Computed values

With ωB97M-V//ωB97X-D3(BJ), we obtain for the gas-phase dissociative ionization e⁻ + MoCl5(SMe) → MoCl4(SMe)⁺ (rearranged) + Cl + 2 e⁻ (remark: not checked against measurements; spin-contaminated) a 0 K thermochemical threshold energy of 9.54 eV.
Calculations on one added water molecule (whole or as two hydroxyls) in amorphous In-Ga oxide (In:Ga = 1:2) (charge 0, as two hydroxyls, with O bonded to In at 2.12 Å, In at 2.17 Å, and O bonded to Ga at 1.93 Å, In at 2.19 Å) with r2SCAN meta-GGA (remark: a learned potential made the glass) yield a highest harmonic vibrational frequency of the defect atoms (host fixed) of 3609 cm^-1 and a mean QTAIM charge of those O atoms of -1.27 e.
Calculations on an adlayer of RhCp on Rh(211) (supercell area of 1.78 nm²) with rev-vdW-DF2 (remark: not checked against measurements) yield an average formation energy per adsorbate at a coverage of 0.6 nm⁻², relative to bulk Rh and gas-phase CH₄ and H₂ of 4.09 eV, an average formation energy per adsorbate at a coverage of 1.1 nm⁻², relative to bulk Rh and gas-phase CH₄ and H₂ of 3.97 eV, an average formation energy per adsorbate at a coverage of 1.7 nm⁻², relative to bulk Rh and gas-phase CH₄ and H₂ of 4.11 eV, an average formation energy per adsorbate at a coverage of 2.2 nm⁻², relative to bulk Rh and gas-phase CH₄ and H₂ of 4.14 eV, an average formation energy per adsorbate at a coverage of 2.8 nm⁻², relative to bulk Rh and gas-phase CH₄ and H₂ of 4.25 eV and an average formation energy per adsorbate at a coverage of 3.4 nm⁻², relative to bulk Rh and gas-phase CH₄ and H₂ of 4.40 eV.
Calculations on the gas-phase reaction MgCp2(NHMe2) → MgCp2 + HNMe2 with a collision-limit estimate on ωB97M-V//PBE0-D3(BJ) (remark: not checked against measurements) yield a log10 k∞ (s⁻¹), upper bound, 200 °C of 12.3.